compound; space group; case; functional; result
Pt2Mo; Immm; -0.5% strain applied along the [100] axis; r2SCAN+rVV10; "N(E) within ~0.2 eV of EF 0.598 states/eV per atom; average band velocity magnitude at EF 5.424 10⁵ m/s"
Cd2BN2Cl; C2/c; -; r2SCAN; direction-averaged hole mass mh (harmonic mean) 0.991 m_0
ordered In0.5Ga0.5S0.5Te0.5; Pm; under biaxial strain of +2% in the (001) plane, other dimensions fixed; LDA; "E(ε) − E(0) 3.908 meV/atom; average in-plane stress (tensile positive) 1.176 GPa"
GaLa3O6; Cmc21; under an applied pressure of 12 GPa; PBEsol0; calculated smallest direct gap 6.438 eV